Calculated properties

PET-OMat-S (machine-learned potential) gives Al substituting for Sn in PbSnTe2 [Amm2] (1 in 6) (remark: doubtful: it includes the strain energy of another functional's geometry) a substitution energy of 0.3 eV.
MACE-MPA-0 (machine-learned potential) predicts that Sn_As in VPd5As [P4/mmm] (on 1 of 4 sublattice sites) has a substitution energy of 0.0 eV.